At the r2SCAN+rVV10 with HSE06 band edges level, the hexagonal AlN(0001)A/trigonal CaMg2N2(0001) interface shows a valence-band edge of AlN above that of CaMg2N2 of -1.60 eV and a conduction-band edge of AlN above that of CaMg2N2 of 0.739 eV. According to r2SCAN+rVV10 with HSE06 band edges, the hexagonal AlN(10-10)/rhombohedral InF3(10-14) interface has a valence-band edge of AlN above that of InF3 of 2.28 eV and a conduction-band edge of AlN above that of InF3 of 1.48 eV. At the r2SCAN+rVV10 with HSE06 band edges level, the trigonal MgCl2(0001)/orthorhombic Ag2GeS3(100) interface shows a valence-band edge of MgCl2 above that of Ag2GeS3 of -2.86 eV and a conduction-band edge of MgCl2 above that of Ag2GeS3 of 2.52 eV. According to r2SCAN+rVV10 with HSE06 band edges, the cubic SrCl2(110)/orthorhombic Si2CN4(100) interface has a valence-band edge of SrCl2 above that of Si2CN4 of -1.40 eV and a conduction-band edge of SrCl2 above that of Si2CN4 of -0.522 eV.